DFT results

## a Si dangling bond (backed by two C and one N) near the interface of nitrided SiO2 on 4H-SiC(11-20), 0.6 Å into the 4H-SiC from interface 1, total charge 0, reaction: Si• + HCl → Si-Cl + H
r2SCAN+rVV10 results
remark: one path at one site in one model; the start is hardly a minimum; the reactants have a lower arrangement; the products have a lower arrangement; not checked against measurements
reaction energy (final less initial state): -0.44 eV

## regular Si-N bond near the interface of nitrided SiO2 on Si(001), 1.5 Å into the amorphous SiO2 from interface 1, total charge 0, reaction: Si-N + HF → Si-F + H-N
HSE06 results
remark: one path at one site in one model; may include a change elsewhere in the stack; not checked against measurements
reaction energy (final less initial state): -0.66 eV

## ordinary Si-O bond in the near-interface region of a-SiO2 on a-InGaZnO4, model 2, 0.8 Å into the amorphous SiO2 from interface 2, total charge 0, reaction: Si-O + H2O → Si-OH + H-O
RPBE results
remark: one path at one site in one model; an end point may not be fully relaxed; the path dips below its end; not checked against measurements
reaction energy (final less initial state): 0.80 eV